Calculated properties

Q: What does ωB97M-V/SMD//B3LYP-D4 give for the rupture of the Si–N linkage of Si(NHSiH3)2(NH2)-NHSiH3, a molecular model of silicon nitride, by HF together with H3PO4 in aqueous medium (3 further explicit waters, etchant at 1 mol/L, its parts already together, associative path) (remark: this method missed its lab check)?
A: The reactant complex (RC) electronic energy relative to infinitely separated reactants is -73.0 kJ mol⁻¹, the TS1 electronic energy relative to infinitely separated reactants (Si-F bond forming, H transferring) is -58.1 kJ mol⁻¹, the electronic energy of the first intermediate (adduct) relative to the separated reactants is -125.0 kJ mol⁻¹, the E_el(TS2, H transfer) − E_el(separated reactants) is -117.6 kJ mol⁻¹, the electronic energy of the adduct intermediate IM2 with respect to the separated reactants is -133.7 kJ mol⁻¹ and the ΔE(TS3, Si–N cleavage) relative to isolated reactants is -106.3 kJ mol⁻¹.

Task: estimate the RPBE//rev-vdW-DF2 result for the reaction Ti(CH3)2Cp2* → Ti(CH2)(CH3)Cp2* + H* on N/Ti-terminated TiN(100) (remark: the reactant is unbound in this method, so this means little).
Answer: energy barrier for the surface reaction from the adsorbed initial state 1.54 eV

Q: What does HSE06 on r2SCAN+rVV10 geometries give for wurtzite-type AlN with zinc substituted on 8.33% and hafnium on 8.33% of the cation sites ((0001) film at +3% biaxial strain, one quasi-random Al40Zn4Hf4N48 cell, lowest unconstrained path found for polarization reversal in 48 formula units) (remark: not checked against measurements)?
A: The energy barrier for polarization reversal is 68.1 meV per formula unit.

Q: What does RPBE on r2SCAN geometries give for the Si primary knock-on atom (PKA) in Si2N2O (sinoite structure, axes c < b < a, bonded to 3 N and 1 O, 200-atom cell at 0 K, kicked about 3° off [001], 12° from pointing at a bonded neighbour, on a line that passes 0.2 Å from the Si atom 4.8 Å ahead, one trajectory after a recoil of 22.6 eV) (remark: not checked against measurements)?
A: The stored energy of the relaxed damage is 7.99 eV.

Q: What does DFT-HSE06 give for a silver–aluminum defect pair (AgZn–AlZn) in ZnO (charge +1, spin 1/2, about C1 symmetry, nucleus: O with 3 Zn at 1.97 to 1.99 Å and 1 Ag at 2.12 Å, 2.12 Å from the atom with the most spin)?
A: The p-orbital spin population in the atom's PAW sphere is 0.234 electrons.

Task: estimate the r2SCAN ΔSCF on r2SCAN+rVV10 geometries result for a surface Co atom (bonded to 7 Si, and to Br of the adsorbate; 0.5 Å below the adsorbate-free surface's top heavy atom; one of 2 alike) beside reacted SiBr4 (split into Br2Si (on Co and Si) and 2 × Br (on Co and Si)) on bare CoSi2(111), ending in a Si-Co-Si trilayer (coverage 0.91 per nm²) (remark: its lab check passed, but had no case like this; other products may be lower).
Answer: E_B(Co 2p3/2) − E_B(substrate Co 2p3/2) -0.25 eV, initial-state term of ΔE_B(Co 2p3/2) relative to the substrate line -0.12 eV and final-state term of ΔE_B(Co 2p3/2) relative to the substrate peak -0.13 eV

Task: estimate the DFT-r2SCAN result for an O atom (bonded to 1 Ga and 2 Zn; to 1 In, 1 Ga and 2 Zn without the defect; 3.07 Å from the defect) at an O vacancy holding one H (charge +1; as H on metal; the missing O was bonded to 1 In, 1 Ga and 2 Zn; nearest metals Zn at 1.9 Å, Zn at 2.0 Å, Ga at 2.4 Å, In at 2.4 Å and Zn at 2.9 Å) in amorphous In-Ga-Zn-O (In:Ga:Zn = 1:3:6) (remark: such values missed their lab check; a learned potential made the glass).
Answer: ¹⁷O quadrupole coupling C_Q (eQV_zz/h) 5.05 MHz and electric-field-gradient (EFG) asymmetry η 0.31

Task: estimate the LAK on r2SCAN geometries result for the O atom (of those within 4 Å) whose 1s level changes most at an O vacancy (charge +2) in amorphous Ga-Zn-O with Ga:Zn = 1:5 (remark: such values missed their lab check; a learned potential made the glass; some sites include a lasting rearrangement of the glass).
Answer: mean magnitude of the ¹⁷O quadrupolar coupling constant C_Q over 29 sites 2.99 MHz, lower end of the range of ¹⁷O C_Q magnitudes across 29 sites 0.76 MHz, largest absolute ¹⁷O NQCC (C_Q) of 29 oxygen sites 5.18 MHz, ¹⁷O NQCC (C_Q) magnitude scatter (1σ, N = 29 sites) 1.16 MHz, 5-site mean of the magnitude of C_Q = eQV_zz/h for O-17 bound to 1 Ga and 2 Zn 4.41 MHz and 12-site mean of the magnitude of C_Q = eQV_zz/h for O-17 bound to 1 Ga and 3 Zn 2.78 MHz